phosphorus substituted for aluminum at the coincidence-site-lattice (CSL) interface of Al3Sc(111) and Ru(0001), most favourable solute site, one atom per 0.87 nm² of interface, 3:13 surface-cell matching, twisted by 16.1°, Ru lattice strained 2.7% and 2.7%; r2SCAN meta-GGA (remark: an idealized interface, with no sites tried inside the Ru); distance from the P solute to the nearest Ru atom 2.28 Å; distance from the P solute to the nearest Al atom 2.50 Å; distance from the P solute to the nearest Sc atom 2.73 Å; Bader partial charge of the P impurity atom -1.19 e; Voronoi polyhedral volume of the P solute atom 15.3 Å^3
P at the Σ13 (31-40)[0001] symmetric tilt grain boundary in hcp Ru, most stable site, one solute atom per 0.83 nm²; r2SCAN meta-GGA; distance from the P solute to the nearest Ru atom 2.34 Å; Bader partial charge of the P impurity atom -0.34 e; Voronoi polyhedral volume of the P solute atom 12.9 Å^3